Simulation summary

compound & space group & system & experimental value & theory & calculated smallest direct gap [eV] \\
\hline
LaYO$_3$ & P3m1, trigonal & uniaxially strained by +3% along [11-20], zero transverse strain & - & PBEsol & 4.248 \\
ScGaAlN$_3$ & I4mm, tetragonal & in the unit cell of ScInAlN$_3$ & - & PW91 & 0.941 \\
Ga6P3AsSb2 & Pm & - & - & r2SCAN+rVV10 & 0.276 \\
zinc-blende InP & - & - & band gap = 1.35 eV (cubic (-43m)) & PBEsol & 0.566 \\